First-principles data

Q: What does r2SCAN+SOC give for PtRhScMg in F-43m, #216 (remark: doubtful)?
A: The electronic DOS in a window of about ±0.4 eV centered on the Fermi energy is 0.351 states/eV per atom.

Task: estimate the DFT (PBEsol) result for ErH3O3(0001) surface in P6_3/m, #176 (3.5 Å film) (remark: not the ground state; doubtful).
Answer: ionization energy 4.3 eV

Task: estimate the r2SCAN meta-GGA result for a phosphorus atom occupying a selenium lattice site (4-fold site) in Y2CaSe4 in Imma, #74 (1 in 32).
Answer: cell spin magnetic moment 1 μ_B and maximum site-projected spin moment 0.540 μ_B

Q: What does optPBE-vdW give for a tellurium atom occupying a gallium lattice site (3-fold site) in Ga3Fe in P4_2/mnm, #136 (1 in 24)?
A: The cell spin magnetic moment is 0.976 μ_B and the maximum site-projected spin moment is 0.388 μ_B.

Task: estimate the DFT-LDA result for a neutral phosphorus vacancy defect (site 2 of 3) in AlGaPSb in P3m1, #156 (48-atom cell, from the pure elements) (remark: doubtful: it includes the strain energy of another functional's geometry).
Answer: formation enthalpy 2.6 eV

Q: What does r2SCAN+D3(BJ)-ATM+SOC give for B substituting for C in Mo2GaC MAX phase in P63/mmc (1 in 8)?
A: The substitutional energy is -0.5 eV.

Task: estimate the r2SCAN meta-GGA result for a hafnium atom occupying a titanium lattice site (next to 2 Al and 10 Ti) in AlTi8 in I4/mmm, #139 (1 in 24).
Answer: electronic DOS in a window of about ±0.4 eV centered on the Fermi energy 1.215 states/eV per atom

Q: What does PET-OMat-S (machine-learned potential) give for Pd2ZrLa(110) surface in P4/mmm, #123 (4.7 Å film)?
A: The γ_surf is 0.8 J/m².

Task: estimate the r2SCAN+SOC result for a neutral aluminum vacancy defect (3-fold site) in Al2In3N3As2 in Cm, #8 (30-atom cell).
Answer: electronic DOS in a window of about ±0.4 eV centered on the Fermi energy 0.277 states/eV per atom

Q: What does r2SCAN meta-GGA give for NiRhLaP2(100) surface in P4/nmm, #129 (12.2 Å film)?
A: The γ_surf is 1.1 J/m².

Q: What does HSE06 hybrid DFT give for Zn2IrTi(110) surface in F-43m, #216 (8.6 Å film) (remark: doubtful: it includes the strain energy of another functional's geometry)?
A: The γ_surf is 1.7 J/m².

Task: estimate the HSE06 hybrid DFT result for zinc-blende AlAs in F-43m.
Answer: theoretical largest energy gap near the Fermi level 2.119 eV and theoretical E_LUMO − E_HOMO 2.119 eV
When AlAs (F-43m) is measured, the band gap is 2.23 eV (zincblende, 0 K).